SnSi3 (No. 42), +5.4% shear strain between [100] and [001] | PET-MAD-S 1.6 (machine-learned potential) | lowest optical phonon at the zone centre (negative if imaginary): 113.2 cm⁻¹
Cd2SnZnO4 (No. 38) | PBEsol (remark: doubtful: the gap is so narrow that the bands may be inverted) | hole mass (harmonic mean over directions): 0.552 m_e
beta-GaSe (No. 194) | PBE+D3(BJ) | hole mass (harmonic mean over directions): 0.215 m_e [measured: hole mass 0.8 m_e (hexagonal, in the basal plane)]
Ba2ZrHfO6 (No. 123) | HSEsol | calculated band gap: 4.7 eV
W6CdSnSe6 (P-6) | PBE | density: 9.864 g/cm³ | mean distance to the nearest neighbour: 2.731 Å | lattice constant a: 8.774 Å | lattice constant c: 4.565 Å | mean distance from the Sn site to its 12 nearest neighbours: 3.397 Å
VSbO5 (No. 38) | SCAN (remark: doubtful: it includes the strain energy of another functional's geometry) | formation energy: -1.9 eV per atom
CdPbO2 (No. 99), at 6 GPa | HSE06@PBE | calculated band gap: 1.8 eV
MgSnO3 (No. 12) | PBEsol | hole mass (harmonic mean over directions): 2.730 m_e
Mg2PI (No. 156) | PET-MAD-S 1.6 (machine-learned potential) | lowest optical phonon at the zone centre (negative if imaginary): 70.85 cm⁻¹
InGaNSb (No. 25) | PBE | density: 6.103 g/cm³ | mean distance to the nearest neighbour: 2.241 Å | lattice constant a: 3.300 Å | lattice constant b: 4.299 Å | lattice constant c: 6.144 Å | mean distance from the N site to its 4 nearest neighbours: 2.143 Å
rhombohedral CsGeCl3 (No. 160), -1.5% biaxial strain in the (0001) plane | PBE | lattice constant a: 7.624 Å | lattice constant c: 9.894 Å | density: 3.120 g/cm³ | mean distance to the nearest neighbour: 2.692 Å | shortest distance from Cs to its first shell of neighbours: 3.823 Å | longest distance from Cs to its first shell of neighbours: 4.092 Å [measured: unstrained CsGeCl3 (hexagonal): density 3.15 g/cm³ (298 K)]
Be12Pt (No. 139) | PBE | volume: 8 Å³ per atom